First-principles data

PET-OMAD-S+D3(BJ) (machine-learned potential) run on YAgS₂ (#164) finished: elastic constant C44 = 16.55 GPa, Poisson's ratio (Hill average) = 0.347
PET-OMAD-S (machine-learned potential) run on Ga5AlAs4N2 (P3m1) finished: elastic constant C44 = 35.14 GPa, Poisson's ratio (Hill average) = 0.315, Vickers hardness (empirical estimate) = 5.267 GPa, longitudinal speed of sound in a polycrystal = 4.981 km/s, transverse speed of sound in a polycrystal = 2.587 km/s, elastic Debye temperature = 324.9 K
PET-MAD-S 1.6 (machine-learned potential) run on Pb₃SSe₂ (#164) finished: elastic constant C44 = 38.35 GPa, Poisson's ratio (Hill average) = 0.295, longitudinal speed of sound in a polycrystal = 3.234 km/s, transverse speed of sound in a polycrystal = 1.743 km/s, elastic Debye temperature = 189.4 K
PET-OMat-S (machine-learned potential) run on MgZn₂As₂ (#164) finished: elastic constant C44 = 16.89 GPa, Poisson's ratio (Hill average) = 0.301, longitudinal speed of sound in a polycrystal = 4.138 km/s, transverse speed of sound in a polycrystal = 2.208 km/s, elastic Debye temperature = 272.0 K